Simulation summary

Q: What does scalar-relativistic r²SCAN give for a pair of neutral Li and Zn atoms in vacuum (lowest electronic state found)?
A: The highest occupied molecular orbital energy at a separation of 0.7 Å is -4.28 eV, the highest occupied molecular orbital energy at a separation of 0.8 Å is -4.05 eV, the highest occupied molecular orbital energy at a separation of 0.9 Å is -3.86 eV, the highest occupied molecular orbital energy at a separation of 1 Å is -3.69 eV, the highest occupied molecular orbital energy at a separation of 1.1 Å is -3.52 eV and the highest occupied molecular orbital energy at a separation of 1.2 Å is -3.35 eV.

Q: What does DFT-PBEsol give for Ca/Ti co-doped zinc-blende AlN (8.33% Ca and 8.33% Ti, as fractions of cation sites) (stress-free, one quasi-random Al40Ca4Ti4N48 cell) (remark: the same calculation in HSE06 missed its lab check)?
A: The computed band gap E_g (counting any defect levels) is 1.62 eV.

Q: What does ωB97X-D3(BJ) give for gaseous C6F5⁺ (singlet, cation of: pentafluorophenyl radical) (remark: a ground state's spin is unsure)?
A: The zero-point vibrational energy (ZPVE) is 1.295 eV.

Task: estimate the HISS result for amorphous indium zinc oxide (In:Zn = 2:1 in atomic ratio) with interstitial fluorine (at a site where it rests at charge -1 as a fluoride ion, with F bonded to In at 2.17 Å, In at 2.24 Å, Fermi level at the conduction band minimum, against ½F2) (remark: a learned potential made the glass; not checked against measurements; one site in one model).
Answer: formation energy at charge -1 -3.06 eV

Task: estimate the hybrid DFT (HSE06) result for N on O's site in a stack of amorphous Al2O3 between Mo(110) electrodes (9.0 Å from the electrode's outer plane at interface 1, in the amorphous Al2O3, at a site bonded to 3 Al, 8.9×10¹³ per cm²) (remark: one site in one model; the defect moves or rebonds away from this site; includes a wider rearrangement of the stack; not checked against measurements).
Answer: E_f at the electrode's E_F (N2 and O2 molecule references) 3.63 eV

Q: What does r²SCAN+rVV10 give for the reaction Al-N + H2O → Al-OH + H-N of one molecule with one Al-N bond in amorphous Al3O3N (at one 1.87 Å bond picked for a low transition state, with the attacked Al bonded to 3 O and 1 N, and the leaving N to 4 Al at angles of 87°, 116° and 129° to the bond, with the molecule beside it, before it reacts) (remark: a learned potential made the glass; other bonds change too)?
A: The net charge on the attacked Al by Bader partitioning is 2.46 e, the q_Bader(leaving N) is -2.35 e, the Bader effective charge of the O atom originating from the molecule is -1.35 e and the atoms-in-molecules (AIM) net charge of the transferred hydrogen is 0.66 e.

Task: estimate the DFT-PBEsol result for Sc-doped wurtzite AlN with Sc on 27.1% of cation sites ((0001) film at +1% biaxial strain, one quasi-random Al35Sc13N48 cell, uniform polarization reversal through the layered hexagonal structure) (remark: the same calculation in r2SCAN+rVV10 missed its lab check; real films switch at far lower fields).
Answer: ideal coercive field from the steepest point of the switching energy profile, forward 18.1 MV/cm and intrinsic E_c from the steepest slope of the path (backward) 17.8 MV/cm

Q: What does DFT (r2SCAN) give for an O atom (neighbours Ga at 1.79 Å (which has 4 O), Zn at 2.08 Å (4 O), In at 2.21 Å (6 O), In at 2.28 Å (5 O); 2.61 Å from the defect) at interstitial H (charge -1; as H on metal; nearest metals In at 1.8 Å, Zn at 2.0 Å, Zn at 2.4 Å, Zn at 2.5 Å and In at 3.2 Å) in low-density amorphous InGaZnO4 (5.24 g/cm³) (remark: not checked against measurements; a learned potential made the glass; usually not the lowest form at this charge; without the cell's charged background, about 0.2 eV higher per unit of positive charge; with the core hole its sign may differ)?
A: The initial-state O 1s core-level binding energy shift relative to the O average in the defect-free film is -0.03 eV and the ΔE_B(O 1s, initial state) with respect to the same site in the defect-free cell is -0.55 eV.

Q: What does PBE0-D3(BJ)//ωB97X-D3(BJ) give for the gas-phase dissociative electron attachment e⁻ + CF3C≡CH → CF3 + C2H⁻ (parent molecule: 3,3,3-trifluoropropyne) (remark: not checked against measurements)?
A: The thermodynamic threshold energy at 0 K is 2.37 eV.

Task: estimate the harmonic transition-state theory on RPBE//rev-vdW-DF2 result for the surface reaction RhH(PF3)2(a) → RhH(PF3)(a) + PF3(a) on Si-terminated MnP-structured RhSi(011) (axes b < a < c).
Answer: 200 °C forward rate constant, log10(k/s⁻¹) -1.3, 300 °C forward rate constant, log10(k/s⁻¹) 1.2, 400 °C forward rate constant, log10(k/s⁻¹) 3.0 and base-10 logarithm of the per-site reverse rate constant in s⁻¹ at 300 °C and unit coverages 5.2

Q: What does rev-vdW-DF2//r²SCAN+rVV10 give for NH3/hydroxylated m-ZrO2(-111), bridging OH density 4.5 nm⁻² (coverage 0.75 per nm², intact) (remark: not checked against measurements; a bond of the surface opens)?
A: The adsorption energy (negative if bound) is -1.18 eV.

Q: What does r²SCAN+rVV10 give for aluminum- and cerium-doped Pca2_1 Hf0.5Zr0.5O2 with the two dopants on 6.25% and 3.12% of the cation sites respectively and 1.56% of the O sites vacant for charge compensation (stress-free, one quasi-random Zr15Hf14Al2CeO63 cell, uniform polarization reversal through the tetragonal structure) (remark: the tetragonal structure is distorted)?
A: The transition-state volume per cation is 33.66 Å^3 and the computed band gap E_g (at the transition state) is 2.21 eV.